DFT results

titanite (CaTiSiO₅) (space group C2/c) by DFT-r2SCAN => percent a-axis strain at 1% volumetric strain 0.50, Δb/b (%) per 1% ΔV/V 0.20, Δc/c0 in percent at a ΔV/V0 of 1% 0.40
NaCaVO4 (space group Cmcm) by DFT-r2SCAN => percent a-axis strain at 1% volumetric strain 0.37, Δb/b (%) per 1% ΔV/V 0.37, Δc/c0 in percent at a ΔV/V0 of 1% 0.26
YPd₂Ge₂ (space group I4/mmm) by DFT-r2SCAN => percent a-axis strain at 1% volumetric strain 0.41, Δc/c0 in percent at a ΔV/V0 of 1% 0.18
BaAu2S2 (space group I41/amd) by r2SCAN+rVV10 => percent a-axis strain at 1% volumetric strain 0.44, Δc/c0 in percent at a ΔV/V0 of 1% 0.12
BaSb₂ (space group P2₁/m) by r2SCAN+rVV10 => percent a-axis strain at 1% volumetric strain 0.21, Δb/b (%) per 1% ΔV/V 0.17, Δc/c0 in percent at a ΔV/V0 of 1% 0.57
Y₂ZnO₄ (space group C2/m) by DFT-r2SCAN => percent a-axis strain at 1% volumetric strain 0.29, Δb/b (%) per 1% ΔV/V 0.40, Δc/c0 in percent at a ΔV/V0 of 1% 0.13
Ba₄AsPO (space group Cmcm) by r2SCAN+rVV10 => percent a-axis strain at 1% volumetric strain 0.30, Δb/b (%) per 1% ΔV/V 0.40, Δc/c0 in percent at a ΔV/V0 of 1% 0.31
BaIrO₄ (space group P1̄) by DFT-r2SCAN => percent a-axis strain at 1% volumetric strain 0.36, Δb/b (%) per 1% ΔV/V 0.15, Δc/c0 in percent at a ΔV/V0 of 1% 0.45
orthorhombic Ni₂Si by DFT-r2SCAN => percent a-axis strain at 1% volumetric strain 0.55, Δb/b (%) per 1% ΔV/V 0.21, Δc/c0 in percent at a ΔV/V0 of 1% 0.24
Ti5CuSb3 (space group P63/mcm) by DFT-r2SCAN => percent a-axis strain at 1% volumetric strain 0.33, Δc/c0 in percent at a ΔV/V0 of 1% 0.34
rhombohedral BaBiO₃ (space group R3̄) by DFT-r2SCAN => percent a-axis strain at 1% volumetric strain 0.30, Δc/c0 in percent at a ΔV/V0 of 1% 0.41
Mg2(BO3)F (space group Pnma) by DFT-r2SCAN => percent a-axis strain at 1% volumetric strain 0.27, Δb/b (%) per 1% ΔV/V 0.45, Δc/c0 in percent at a ΔV/V0 of 1% 0.29